Computed values

HSE06 ΔSCF on r2SCAN+rVV10 geometries predicts that a surface Zn atom (bonded to 4 O; 1.4 Å below the adsorbate-free surface's top heavy atom) beside the adsorbed product of the step O-ZnEt* + OH → O-Zn(OH)* + Et (earlier: ZnEt2 binds at O-H and loses Et as C2H6) on hydroxylated (0001) surface of wurtzite ZnO with 5.6 bridging OH groups per nm² (surface coverage 0.92 nm⁻²) (remark: its lab check passed, but had no case like this; the slab has an unscreened polarization field; the slab's own field lowers the top's lines by roughly 0.2 eV against the substrate's; its calibration, in a metal, may not carry over; the product may have lower forms) has a BE(Zn 2p3/2) relative to E$_{vac}$ of the surface prior to adsorption (single-line experimental calibration) of 1024.84 eV.